Calculated properties

| formula | space group | theory | electronic permittivity by r2SCAN |
|---|---|---|---|
| AsIn3Se6 | Pm, no. 6 | r2SCAN | 11.44 |
| K4O4Zr | P-1, no. 2 | r2SCAN | 2.67 |